Simulation summary

We ran r²SCAN on InPt₆Zr in P4/mmm, #123 and found that its electron occupation of the 4d subshell per zirconium atom is 2.9, its barycentre of the filled part of the Zr 4d band referenced to the Fermi energy is -3.72 eV, its electron occupation of the 5d subshell per platinum atom is 9.0, its barycentre of the filled part of the Pt 5d band referenced to the Fermi energy is -3.38 eV, its electron occupation of the 5s subshell per indium atom is 1.2 and its barycentre of the filled part of the In 5s band referenced to the Fermi energy is -6.35 eV.
We ran r²SCAN on TiY₂BaN₄ in Cmcm, #63 and found that its elastic stiffness C44 is 48.1 GPa, its elastic stiffness C55 is 90.0 GPa and its elastic stiffness C66 is 58.7 GPa.
We ran r2SCAN+U+rVV10 on C4H17MnN3O10S in P-1 and found that its electron occupation of the 2p subshell per nitrogen atom is 3.5, its occupied N 2p band center relative to the valence band maximum is -5.01 eV, its electron occupation of the 1s subshell per hydrogen atom is 0.4, its occupied H 1s band center relative to the valence band maximum is -7.92 eV, its electron occupation of the 3d subshell per manganese atom is 5.2 and its occupied Mn 3d band center relative to the valence band maximum is -2.14 eV.
When Na3BiMg2O6 in C2/m is calculated with r2SCAN shifted to the HSE06 gap, the absorption threshold for vertical transitions at α = 1 μm⁻¹ is 3.77 eV, the calculated absorption edge offset above E_g is 0.19 eV, the absorption threshold for vertical transitions at α = 10 μm⁻¹ is 3.99 eV, the α_direct at λ = 589 nm is 0.00 per μm and the theoretical maximum power conversion efficiency of a 0.5 μm thick solar cell from direct absorption is 0.3 %.
When CuRhF6 in R-3 is calculated with r²SCAN, the K/G is 1.44, the longitudinal speed of sound is 4.56 km/s, the transverse wave speed c_T is 2.74 km/s, the mean sound velocity v_m is 3.03 km/s, the Debye temp. is 400 K and the minimum lattice thermal conductivity is 1.1 W m⁻¹ K⁻¹.
We ran r²SCAN on NiRhPt2 in Cmmm and found that its on-site magnetic moment m_Ni is 1.11 μ_B, its on-site magnetic moment m_Rh is 0.32 μ_B and its on-site magnetic moment m_Pt is 0.19 μ_B.
We ran r²SCAN on Ir₅MoTa₄ in P4/mmm, #123 and found that its plasma frequency is 7.13 eV, its RMS Fermi velocity is 6.63 ×10⁵ m/s, its product of resistivity and mean free path is 6.88 ×10⁻¹⁶ Ω m², its ω_p,min is 6.18 eV, its maximum plasma energy ħω_p is 7.56 eV and its resistivity scaling figure of merit ρλ for the best axis is 5.93 ×10⁻¹⁶ Ω m².
When InMnY₂C in P4/mmm, #123 is calculated with r²SCAN, the principal component of the electric field gradient at the yttrium site is -15.6 ×10²¹ V/m², the asymmetry parameter η of the Y EFG tensor is 0.17, the principal component of the electric field gradient at the manganese site is -14.6 ×10²¹ V/m², the asymmetry parameter η of the Mn EFG tensor is 0.00, the magnitude of C_Q(Mn) is 116 MHz and the highest Mn NQR frequency is 34.9 MHz.
We ran r²SCAN on Ba5Nb5O14 in P2/m and found that its formation energy per atom is -2.97 eV atom⁻¹.
We ran r²SCAN on InTiHf₆ in P4/mmm, #123 and found that its electron occupation of the 5d subshell per hafnium atom is 3.1, its barycentre of the filled part of the Hf 5d band referenced to the Fermi energy is -1.55 eV, its electron occupation of the 3d subshell per titanium atom is 2.7, its barycentre of the filled part of the Ti 3d band referenced to the Fermi energy is -1.24 eV, its electron occupation of the 5s subshell per indium atom is 1.1 and its barycentre of the filled part of the In 5s band referenced to the Fermi energy is -6.45 eV.
When Au2SiS3 in Pnnm is calculated with r2SCAN+rVV10, the principal component of the electric field gradient at the silicon site is 1.06 ×10²¹ V/m² and the asymmetry parameter η of the Si EFG tensor is 0.24.
We ran r²SCAN on Ba2IrIn6 in P-3m1 and found that its spectral reflectance R(λ) at 450 nm is 53 %, its spectral reflectance R(λ) at 550 nm is 59 %, its spectral reflectance R(λ) at 633 nm is 61 % and its spectral reflectance R(λ) at 650 nm is 62 %.